Computed values

Formula	Symmetry	System	Theory	Remark	Result
cubic nickel silicide (NiSi2)	Fm-3m, no. 225	vacancy-mediated migration of Ir, on Ni's site, paired with a vacancy of Ni	RPBE on r²SCAN geometries	not checked against measurements; an upper bound; activation energies built on it missed their lab check	migration barrier in all three dimensions 3.99 eV; highest transition-state energy among the impurity hops, referenced to the ground-state impurity–vacancy complex 2.55 eV
RuCp2 adsorbed on fluorinated MgO(111), with 13.1 bridging F per nm²	-	coverage 1.09 per nm², intact	r²SCAN+rVV10	-	surface preparation energy (distortion to the adsorption geometry) 0.01 eV; distortion energy of the adsorbate, E_dist,ads 0.00 eV; interaction energy of the deformed adsorbate and surface -0.39 eV; nonlocal dispersion component of E_ads -0.30 eV
the reaction SiH3N(CH3)2* → SiH2N(CH3)2* + H* on Si-terminated tetragonal MoSi2(112) precovered with 16.9 Si per nm²	-	1.24 nm² cell	harmonic transition-state theory on optB88-vdW//rev-vdW-DF2	the same calculation in rev-vdW-DF2 missed its lab check on clean surfaces' barriers; the surface itself rearranges; the layer has a lower arrangement that the search missed; the layer rearranges into a lower form than its reference; may be too fast, as any rise to the separated fragments isn't counted	log10 of the rate constant of the forward reaction in s⁻¹ at 200 °C 1.1; log10 of the rate constant of the forward reaction in s⁻¹ at 300 °C 2.9; log10 of the rate constant of the forward reaction in s⁻¹ at 400 °C 4.3
baddeleyite-type HfO2	-	Ca_Hf–N_O pair, charge +2, spin 1/2, on the O site with 3 Hf at a mean 2.08 Å, about C1 symmetry, nucleus: O with 3 Hf at 2.05 to 2.12 Å, 2.59 Å from the atom with the most spin	r²SCAN on HSE06 geometries	in a test radical the isotropic part was over 25% off the all-electron value	a_iso(¹⁷O) -5.55 MHz; electron–nuclear dipolar coupling constant T for ¹⁷O (A∥ = A_iso + 2T) -4.23 MHz
bare α-quartz SiO2(0001), closed by siloxane bridges	-	reaction ZrCl4 → ZrCl3* + Cl* (dissociative adsorption), 1.44 nm² cell	transition-state theory on RPBE//r²SCAN+rVV10	r2SCAN+rVV10 missed its lab check on barriers; may be largely strain	lg(r/s⁻¹) per vacant site for reaction from the gas phase at 100 °C and 1 Torr -64.9; lg(r/s⁻¹) per vacant site for reaction from the gas phase at 200 °C and 1 Torr -51.1; lg(r/s⁻¹) per vacant site for reaction from the gas phase at 300 °C and 1 Torr -42.0; lg(r/s⁻¹) per vacant site for reaction from the gas phase at 400 °C and 1 Torr -35.7
reaction NiCp(NO)* → Ni(NO)* + (Cp)* on Al/Ni-terminated NiAl(110) precovered with 6.4 CH3 per nm²	-	0.94 nm² cell	rev-vdW-DF2	this method missed its lab check on clean surfaces' barriers; a lower path may have been missed; only an estimate, as no saddle converged	reaction barrier measured from the adsorbed reactant 2.49 eV; apparent activation barrier, referenced to the gas-phase reactant 0.85 eV
atomic F on Al3Ti(110), Al termination, precovered by 15.0 F per nm²	-	1.4 nm² cell	rev-vdW-DF2	the surface itself rearranges; the layer rearranges into a higher form than its reference, and a lower one may exist; an adsorbed state may be short-lived; the layer has a lower arrangement that the search missed; may include a further rebuilding of the surface	d_min(F–Al), adsorbate F to surface Al 1.82 angstrom
an O vacancy in amorphous In-Ga-Zn oxide (In:Ga:Zn = 3:2:1)	-	174-atom sample no. 6	DD-PBE0	a learned potential made the glass; not checked against measurements; corrected for the glass's own relaxation	migration energy for long-range transport measured from the global-minimum site, charge state +2 1.81 eV
a-Ni45Al30C25	-	melt-quenched	GGA-PBEsol	some light atoms bonded to each other; not fully relaxed; a learned potential made the glass	density of states at the Fermi level 0.35 states/(eV atom)
alpha-Al2O3	R-3c	Mn on Al's site, net spin 3 μB at charge +1 and 4 μB at charge 0	HSE06 hybrid DFT	-	configuration-coordinate difference ΔQ between the q = +1 and q = 0 equilibrium geometries 1.46 amu^½ Å; largest atom displacement on changing charge state, +1/0 0.18 angstrom
gaseous SiCl3(dmp)	-	name: trichloro(3-dimethylaminopropyl)silane	G0W0@ωB97X-D3(BJ)//ωB97X-D3(BJ)	not checked against measurements	BE of occupied level 19 (levels counted from the highest, degeneracies grouped) 20.8 eV; BE of occupied level 20 (levels counted from the highest, degeneracies grouped) 22.9 eV; BE of occupied level 21 (levels counted from the highest, degeneracies grouped) 24.9 eV; BE of occupied level 22 (levels counted from the highest, degeneracies grouped) 25.1 eV; BE of occupied level 23 (levels counted from the highest, degeneracies grouped) 26.0 eV; BE of occupied level 24 (levels counted from the highest, degeneracies grouped) 28.8 eV
clean Si0.75Ge0.25(001)(2×1)	-	band of the wag of AsH2 bonded to Si (one mode per cell) at the reacting site after the step AsH3(g) → AsH2* + H* (at the two atoms of one dimer (bare Si and bare Si)), 2.4 nm² cell	GGA-PBEsol	the product may have lower forms	harmonic wavenumber 562 cm-1
cubic Ir	Fm-3m, no. 225	Mg on Ir's site at the 1/2⟨110⟩ 60° dislocation, Burgers vector 1/2⟨110⟩, line along ⟨110⟩, glide plane (111), one defect per 8.1 Å of line	GGA-PBEsol	-	separation between the most favourable binding site and the centre of the dislocation core 3.6 angstrom
hafnium zirconium oxide (HfZrO4)	Pc, no. 7	Sr_Hf–Ta_Hf pair, polar orthorhombic phase, Hf and Zr in alternate (001) planes, charge 0, spin 1/2, about C1 symmetry, nucleus: Ta with 7 O at 1.85 to 2.28 Å, part of the defect, 3.74 Å from the atom with the most spin	DD-PBE0 on HSE06 geometries	transition-metal guests' couplings missed their lab check; this charge is never the stable one; the isotropic part lacks core polarization	axial component b of the ¹⁸¹Ta hyperfine tensor (A∥ = A_iso + 2b) 0.12 MHz
bare AlN (10-10) substrate	-	W atom (in C6O5W; bonded to 6 C, and to Al of the surface) of reacted W(CO)6 (split into C6O5W (on Al and N) and O (on Al)), coverage 1.08 per nm²	r²SCAN+rVV10	other products may be lower	shortest W-C bond distance 1.93 angstrom; maximum bond distance r_max(W–C) 2.23 angstrom; length of the W-Al bond to the substrate 3.02 angstrom; perpendicular height above the outermost heavy atom of the adsorbate-free substrate 2.9 angstrom
(0001)-oriented β-Si3N4 with 6.0 NH2 and 6.0 NH surface species per nm²	-	loss peak (mostly the antisymmetric N-H stretch of weakly hydrogen-bonded NH2 bonded to Si) in the infrared difference spectrum (after less before, reacting groups only, field normal to the surface, 20 cm-1 line width) of the step N-H* + SiHCl3 → N-SiHCl2* + HCl, 1.5 nm² cell	r²SCAN+rVV10	such values missed their lab check in r2SCAN+rVV10; the product may have lower forms	harmonic wavenumber 3601 cm-1
m-ZrO2	-	C_O–Mg_Zr pair, charge +1, spin 1/2, on the O site with 3 Zr at a mean 2.09 Å, about C1 symmetry, nucleus: Zr with 6 O at 2.02 to 2.33 Å and 1 C at 2.36 Å, 2.36 Å from the atom with the most spin	DD-PBE0 on HSE06 geometries	this charge is never the stable one	CQ(⁹¹Zr) 35.3 MHz; site spin magnetisation (Voronoi-cell integration) 0.095 electrons
shorted FeCAP made of (001)-oriented Pca21 Hf0.5Zr0.5O2 and (100)-oriented, oxygen-terminated IrO2 electrodes	-	10 cation planes thick, ordered alloy, rutile IrO2 strained to fit the film, abrupt single-domain model, polarization counted from cubic fluorite	PBEsol with a finer k-mesh on r²SCAN+rVV10 geometries	the same calculation in r2SCAN+rVV10 missed its lab check; includes any change in the interface's bonding	change in electron Schottky barrier height on polarization reversal (P away from minus toward the electrode) 1.87 eV
single Bi atom adsorbed on Mo(211)	-	-	transition-state theory on r²SCAN+rVV10	this method missed its lab check on barriers; the slab's magnetism may be an artefact	per-path rate constant for hopping in the lowest-barrier direction at 25 °C 45000 s⁻¹; per-path rate constant for hopping in the lowest-barrier direction at 100 °C 1.4e+06 s⁻¹; per-path rate constant for hopping in the lowest-barrier direction at 250 °C 7.1e+07 s⁻¹; per-path rate constant for hopping in the lowest-barrier direction at 400 °C 6.2e+08 s⁻¹
O on N's site near the interface of Al2SiO5 on GaN(0001)	-	4.1 Å into the GaN from interface 1, the Ga face, (0001), of GaN against Al2SiO5	r2SCAN meta-GGA	one site in one model; shallow levels aren't counted	sole stable charge state within the GaN band gap 1 e
zinc-blende GaAs	-	F_As center, net spin 0 μB at charge +2 and 1 μB at charge +1	DD-r²SCAN	one charge is never the lowest (negative U); such values missed their lab check	Franck–Condon relaxation energy in charge state +2 after a vertical transition from charge state +1 0.55 eV; Huang–Rhys factor in charge state +2, starting from the geometry of charge state +1 40; effective phonon energy at charge +2, +2/+1 configuration coordinate 13 meV; Franck–Condon relaxation energy in charge state +1 after a vertical transition from charge state +2 0.37 eV; Huang–Rhys factor in charge state +1, starting from the geometry of charge state +2 27; effective phonon energy at charge +1, +2/+1 configuration coordinate 13 meV
a 2-atom Co cluster on bare monoclinic WO3(001)	-	lowest form found, unreacted with the surface	HSE06+D3(BJ)//r²SCAN+rVV10	the same calculation in r2SCAN+rVV10 missed its lab check; an atom lies within the surface	per-atom atomization energy of the supported cluster, to free atoms and the bare surface 2.73 eV
gaseous Htriaz	-	name: 1,3-diisopropyltriazene	binary-encounter-Bethe (BEB) theory on G0W0 levels//ωB97X-D3(BJ)	this method missed its lab check	maximum of the total ionization cross section σ_ion(E) for electron collisions 24.0 Å²
a free-standing (-111) film of 6 cation layers cut from monoclinic (P21/c) Hf0.5Zr0.5O2	-	Hf and Zr in alternate planes, 2×1 cell, bare, doped with 2 Y for Hf and 1 O vacancy per 88 Å² cell, dopants in the middle layers	PBEsol on r²SCAN+rVV10 geometries	not checked against measurements	solution energy E_sol with respect to C-type Y2O3 and monoclinic HfO2 0.697 eV per Y; absolute value of the change in the vacuum potential jump on dopant incorporation 0.16 eV